Computed values

A neutral Hg interstitial in Cd3HgSe4 (Pmc21) (32-atom cell) was studied in DFT (LDA), where its calculated largest eigenvalue gap in the neighborhood of the Fermi level equals 0.251 eV and its calculated energy separation between the highest filled and lowest empty states equals 0.251 eV.